Calculated properties

Fe-Ru-Ir compound FeRuIr₆ in #65 by HSE06 (remark: not the ground state; doubtful) -> volume 13.8 A^3/atom
TaWV₂Ge₂ (tantalum tungsten vanadium germanide) in #99 by r2SCAN+D3(BJ) -> volume 14.6 A^3/atom